First-principles data

* otherwise hydrogen-covered silicon (110) face, band of the antisymmetric stretch of H bonded to two Si (one mode per cell) at the reacting site after the step SiH3* → SiH* + H2(g) (at two bonded surface atoms (Ge-SiH3 and Ge-H)), cell area 1.3 nm²: rev-vdW-DF2 (remark: the product may have lower forms) vibrational frequency in the harmonic approximation 1562 1/cm
* NH2-terminated α-cristobalite SiO2(101) (4.9 NH2/nm²), band of the symmetric Si-C stretch of CH3 bonded to Si (mixed with the bend of NH bonded to two Si; one mode per cell) at the reacting site after the step N-H* + SiMe3(NMe2) → N-SiMe3* + HNMe2, cell area 1.6 nm²: r2SCAN+rVV10 (remark: such values missed their lab check in r2SCAN+rVV10; one of several forms of this termination; the product may have lower forms; less sure, as it couples to atoms that were held) vibrational frequency in the harmonic approximation 611 1/cm, harmonic frequency with H replaced by D 542 1/cm